We ran rev-vdW-DF2 on the band of the O-H stretch of OH bonded to Hf (one mode per cell) at the reacting site before the step O-H* + Si(nPr)Cl3 → O-Si(nPr)Cl2* + HCl on hydroxylated m-HfO2(-111) surface (OH coverage: 2.3 nm⁻² terminal, 2.3 nm⁻² bridging) (1.3 nm² surface cell) (remark: such values missed their lab check in r2SCAN+rVV10) and found that its ω_harm is 3684 cm⁻¹.
We ran r2SCAN+rVV10 on the band of the bend of GeH bonded to three Ge (2 modes per cell) beside the reacting site before the step SiH2Cl2(g) → SiHCl2* + H* (at two bonded surface atoms (bare Ge and bare Ge)) on otherwise hydrogen-terminated Ge(110) surface (1.4 nm² surface cell) and found that its intensity-weighted band centre (harmonic) is 579 cm⁻¹ and its harmonic frequency of the deuterated isotopologue (D replacing H) is 413 cm⁻¹.
We ran r2SCAN+rVV10 on the band of the rock of CH3 bonded to N (the 2nd highest in wavenumber of 4 such; one mode per cell) at the reacting site before the step O-H* + O-SiMe2(NMe2)* → (O)2SiMe2* + HNMe2 (earlier: SiMe2(NMe2)2 binds at O-H and loses NMe2 as HNMe2) on amorphous InGaZnO4 with 6.9 OH per nm² (1.2 nm² cell) (remark: such values missed their lab check in r2SCAN+rVV10; one small patch, and a learned potential made the glass) and found that its ω_harm is 1178 cm⁻¹ and its harmonic frequency of the deuterated isotopologue (D replacing H) is 951 cm⁻¹.
When the band of the Al-O stretch of OH bonded to two Al (mixed with the Al-O stretch of OH bonded to two Al and Ru; one mode per cell) at the reacting site after the step O-H* + Ru(EtCp)2 → O-Ru(EtCp)* + EtCpH on (0001)-oriented α-Al2O3 with a hydroxylated surface (15.3 bridging OH sites/nm²) (1.4 nm² surface cell) is calculated with rev-vdW-DF2 (remark: such values missed their lab check in r2SCAN+rVV10; the product may have lower forms; less sure, as it couples to atoms that were held), the ω_harm is 616 cm⁻¹.
We ran r2SCAN+rVV10 on the band of the wag of CH2 bonded to C and Ru (mixed with the bend of CH bonded to two C and Pt; one mode per cell) at the reacting site after the step Pt(MeCp)Me3 → C9H15Pt* + H* (Pt(MeCp)Me3 dissociates at a C-H bond of the ring's methyl) on Ru(0001) + 1/4 ML O (hcp hollows, 2×2) (1.0 nm² surface cell) (remark: such values missed their lab check in r2SCAN+rVV10; the product may have lower forms) and found that its ω_harm is 1082 cm⁻¹.
We ran r2SCAN+rVV10 on a gain peak (mostly the C-O stretch of CO bonded to Mo; the highest in wavenumber of 4 such) in the infrared difference spectrum (after less before, reacting groups only, field normal to the surface, 20 cm-1 line width) of the step Mo(CO)6 → Mo(CO)5* + CO on Q³ α-cristobalite SiO2(101) surface (4.9 SiOH nm⁻²) (1.6 nm² surface cell) (remark: such values missed their lab check in r2SCAN+rVV10; the product may have lower forms) and found that its ω_harm is 2137 cm⁻¹.
When S on N's site next to a vacancy of N in wurtzite GaN [P63mc] (charge 0, Cs symmetry, local vibrational mode: the 2nd highest of 3, in a phonon gap) is calculated with RPBE at r2SCAN's lattice (remark: its lab check passed, but had no case like this; the structure may be metastable in r2SCAN), the harmonic vibrational wavenumber is 371 cm⁻¹.
When the band of the bend of CH bonded to two C and Pt (mixed with the bend of CH bonded to two C and Ir; the 4th highest in wavenumber of 4 such; one mode per cell) at the reacting site after the step Pt(MeCp)Me3 → Pt(MeCp)Me2* + Me* on pristine Ir(111) (1.0 nm² surface cell) is calculated with PBEsol (remark: such values missed their lab check in r2SCAN+rVV10; other bonds also changed, which the equation doesn't show; the product may have lower forms), the ω_harm is 838 cm⁻¹.
When the band of the W-C stretch of CH bonded to two C and W (mixed with the skeletal bend at CH bonded to two C and three W; bend of CH bonded to two C and W; the higher in wavenumber of 2 such; one mode per cell) at the reacting site after the step RuCp2 → Ru(C5H5)* + C5H5* on pristine W(110) (1.1 nm² surface cell) is calculated with r2SCAN+rVV10 (remark: such values missed their lab check in r2SCAN+rVV10; the product may have lower forms), the ω_harm is 637 cm⁻¹.
When a silicon–magnesium defect pair (Si_Zn–Mg_Zn) in zincite (ZnO) (charge +2, Cs symmetry, local vibrational mode: the highest of 9 found about its light atoms) is calculated with r²SCAN (remark: its lab check passed, but had no case like this; further local modes may be missing), the harmonic vibrational wavenumber is 836 cm⁻¹ and the ω_harm (defect ²⁸Si → ³⁰Si) is 823 cm⁻¹.
We ran r2SCAN+rVV10 on the band of the Si-H stretch of SiH bonded to two C and Si (one mode per cell) beside the reacting site before the step C2H2(g) → C2H2* (at the two atoms of one dimer (bare Si and bare Si)) on 3C-SiC(001) 2×1, H-terminated except at the reacting site (1.5 nm² surface cell) and found that its ω_harm is 2214 cm⁻¹, its anharmonicity-corrected wavenumber (Morse model) is 2135 cm⁻¹ and its harmonic frequency of the deuterated isotopologue (D replacing H) is 1592 cm⁻¹.
When the band of the antisymmetric Ga-F stretch of F bonded to two Ga (4 modes per cell) on fluorinated β-Ga2O3(010), with 2.9 terminal F and 8.7 bridging F per nm² (1.4 nm² surface cell) is calculated with r2SCAN+rVV10 (remark: such values missed their lab check in r2SCAN+rVV10; noisy force constants), the intensity-weighted band centre (harmonic) is 549 cm⁻¹.
We ran HSE06 at r2SCAN's lattice on a hydrogen–hafnium defect pair (H_i–Hf_Y) in cubic Y2O3 (charge -1, C1 symmetry, local vibrational mode: the highest of 3) and found that its harmonic vibrational wavenumber is 1169 cm⁻¹.
When the band of the rock of NH2 bonded to Si (the higher in wavenumber of 2 such; 2 modes per cell) at the reacting site after the step N-H* + HfCl4 → N-HfCl3* + HCl on β-Si3N4(10-10) surface terminated with 4.5 NH2 and 4.5 NH per nm² (1.3 nm² surface cell) is calculated with PBEsol (remark: such values missed their lab check in r2SCAN+rVV10; the product may have lower forms), the intensity-weighted band centre (harmonic) is 911 cm⁻¹.
When a carbon–aluminum defect pair (C_O–Al_Zr) in ZrHfO4 [Pc] (polar orthorhombic phase, Hf and Zr in alternate (001) planes, charge +3, at a 3-fold site of O, C1 symmetry, local vibrational mode: the highest of 3) is calculated with HSE06 at r2SCAN's lattice (remark: its lab check passed, but had no case like this), the harmonic vibrational wavenumber is 1415 cm⁻¹.
When a hydrogen–hydrogen defect pair (H_i–H_i) in rhombohedral AlLaO3 (charge +2, Ci symmetry, local vibrational mode: the 2nd highest of 5, shared by the defect's H and H) is calculated with r²SCAN, the harmonic vibrational wavenumber is 3399 cm⁻¹ and the ω_harm (H → D at both defect H sites) is 2474 cm⁻¹.